Simulation summary

When Zn substituting for Ga (next to 8 Ga, 2 La and 2 Sc) in LaScGa6 in P4/mmm (1 in 24) is calculated with DFT (PBEsol), the substitution energy is 0.37 eV.
We ran PET-MAD-S 1.6 (machine-learned potential) on a substitutional Si impurity at the C site (Si_C) (next to 3 Ta and 3 Ti) in Ti₂TaAlC₂ in P-3m1, no. 164 (1 in every 16 substituted) and found that its substitution energy is 3.56 eV.
When a substitutional Cl impurity at the O site (Cl_O) (6-fold site) in SrCu₂O₃ in Cmmm, no. 65 (1 in every 18 substituted) is calculated with MACE-MPA-0 (machine-learned potential), the substitution energy is 1.64 eV.
When a substitutional Co impurity at the Ir site (Co_Ir) in Hf₂MnIr in P4/mmm, no. 123 (1 in every 8 substituted) is calculated with MACE-MPA-0 (machine-learned potential), the substitution energy is 1.08 eV.
When Ru substituting for Ir in BaIr2In9 in P6/mmm (1 in 4) is calculated with PET-OMat-S (machine-learned potential), the substitution energy is 0.28 eV.
We ran hybrid DFT (HSE06) on a substitutional Co impurity at the Pd site (Co_Pd) (12-fold site) in La₃Pd₅Si in C2/m, no. 12 (1 in every 20 substituted) (remark: doubtful: it includes the strain energy of another functional's geometry) and found that its substitution energy is 1.15 eV.
When a substitutional Na impurity at the Ta site (Na_Ta) in Ba₂LaTaO₆ in R-3, no. 148 (1 in every 4 substituted) is calculated with DFT (PBEsol) (remark: doubtful), the substitution energy is 13.26 eV.
We ran MACE-MPA-0 (machine-learned potential) on a substitutional Ge impurity at the Si site (Ge_Si) in Mn₂CoSi in Pmmm, no. 47 (1 in every 8 substituted) and found that its substitution energy is 0.99 eV.
When a substitutional Cu impurity at the Mn site (Cu_Mn) in BaMnFeAs₂ in I-4m2, no. 119 (1 in every 5 substituted) is calculated with r2SCAN+rVV10 (remark: doubtful: it includes the strain energy of another functional's geometry), the substitution energy is 0.15 eV.
When W substituting for V in VAu3 in Pmmn (1 in 8) is calculated with PET-OMat-S (machine-learned potential), the substitution energy is 1.81 eV.
When a substitutional Ni impurity at the Pd site (Ni_Pd) in BaCa₃Pd in I4mm, no. 107 (1 in every 5 substituted) is calculated with PET-OMat-S (machine-learned potential), the substitution energy is 1.29 eV.
We ran rSCAN on Sn substituting for Te in 2H-WTe2 in P63/mmc (1 in 16) (remark: doubtful: it includes the strain energy of another functional's geometry) and found that its substitution energy is 2.41 eV.